Crystal & Symmetry & Case & Theory & Remark & Result \\
\hline
NbSeCl$_3$ & P2/c, No. 13 & interstitial H ($\mathrm{H_{i}}$) & r2SCAN+rVV10 with HSE06 band edges & - & emission bandwidth at 300 K for electron capture by a center of charge +1 0.27 eV \\
AlSiSe3 & P-31m & F on Se's site & r2SCAN+rVV10 with HSE06 band edges & further charges may be stable & free-to-bound emission linewidth at 300 K (hole capture in charge state -1) 0.41 eV \\
Te$_2$SeO$_7$ & Pmn2$_1$, No. 31 & C at the O position ($\mathrm{C_{O}}$), 2a site at (0, 0.66, 0.56) & r2SCAN+rVV10 with HSE06 band edges & further charges may be stable & emission bandwidth at 300 K for electron capture by a center of charge +2 0.71 eV \\
Al$_2$GeO$_4$F$_2$ & Pnma, No. 62 & Sb at the Ge position ($\mathrm{Sb_{Ge}}$) & r2SCAN with HSE06 band edges & - & free-to-bound emission linewidth at 300 K (hole capture in charge state 0) 0.81 eV \\
SrCa$_5$O$_6$ & C2/m, No. 12 & O self-interstitial ($\mathrm{O_{i}}$) & r2SCAN with HSE06 band edges & - & free-to-bound emission linewidth at 300 K (hole capture in charge state -2) 0.68 eV \\
Na$_3$Sn$_2$ClF$_6$ & R$\bar{3}$c, No. 167 & interstitial H ($\mathrm{H_{i}}$) & r2SCAN with HSE06 band edges & - & free-to-bound emission linewidth at 300 K (hole capture in charge state 0) 0.65 eV \\
chalcopyrite CuBSe2 & I-42d & Si on B's site & r2SCAN with HSE06 band edges & - & free-to-bound emission linewidth at 300 K (hole capture in charge state -1) 0.22 eV \\
Ca$_2$Al$_2$Sn$_2$O$_9$ & Pbcn, No. 60 & Sn-on-Ca antisite defect ($\mathrm{Sn_{Ca}}$) & r2SCAN with HSE06 band edges & further charges may be stable & free-to-bound emission linewidth at 300 K (hole capture in charge state 0) 0.65 eV \\
hexagonal gallium mononitride & - & Ba at the Ga position ($\mathrm{Ba_{Ga}}$) & HSE & further charges may be stable & emission bandwidth at 300 K for electron capture by a center of charge 0 0.50 eV \\
strontium lanthanum gallate & I4mm, No. 107 & Li at the Sr position ($\mathrm{Li_{Sr}}$) & r2SCAN with HSE06 band edges & - & emission bandwidth at 300 K for electron capture by a center of charge 0 0.63 eV \\
ScGeSbO6 & P42nm & Si on Sb's site & r2SCAN with HSE06 band edges & further charges may be stable & emission bandwidth at 300 K for electron capture by a center of charge 0 0.72 eV \\
Bi$_6$WO$_{12}$ & R$\bar{3}$, No. 148 & C at the O position ($\mathrm{C_{O}}$), 18f site at (0.04, 0.17, 0.88) & r2SCAN+rVV10 with HSE06 band edges & further charges may be stable & emission bandwidth at 300 K for electron capture by a center of charge -1 0.55 eV \\
beta-dialuminium titanium pentaoxide & Cmcm, No. 63 & Mg at the Al position ($\mathrm{Mg_{Al}}$) & r2SCAN with HSE06 band edges & - & emission bandwidth at 300 K for electron capture by a center of charge 0 0.82 eV \\
wurtzite aluminium nitride & - & Co at the Al position ($\mathrm{Co_{Al}}$) & r2SCAN with HSE06 band edges & - & emission bandwidth at 300 K for electron capture by a center of charge 0 0.56 eV \\
Al$_4$B$_6$O$_{15}$ & R3, No. 146 & Ho at the Al position ($\mathrm{Ho_{Al}}$), Wyckoff 9b, (x, y, z) = (0.02, 0.77, 0.06) & r2SCAN with HSE06 band edges & - & emission bandwidth at 300 K for electron capture by a center of charge +1 0.94 eV \\
Li4GeO4 & Cmcm & Eu on Li's site, site 8g at 0.15 0.27 0.25 & r2SCAN with HSE06 band edges & - & emission bandwidth at 300 K for electron capture by a center of charge +2 0.66 eV \\